DFT results

Calculations on a short-circuited TiN(111)/Al0.67Sc0.33N(0001)/TiN(111) capacitor with a wurtzite film and Ti-terminated electrodes (8 cation planes thick, ordered alloy with zigzag chains of the rarer cation, rock-salt TiN strained to fit the film, abrupt single-domain model, with Al in place of all the outermost cations at its top interface, polarized away from the top interface) with TASK on r2SCAN+rVV10 geometries (remark: not checked against measurements; the electrode is strained by up to 5.6%) yield a change in conduction band offset at the top electrode relative to the stoichiometric interface of 0.03 eV.